With SevenNet-0 (machine-learned potential), we obtain for Zn3Ag5 (Pm) a formation energy of -0.05 eV/atom.
Calculations on B3 AlP (-3% biaxial strain parallel to (110)) with DFT (PBE) yield a mean atomic volume of 20.0 Å³/atom.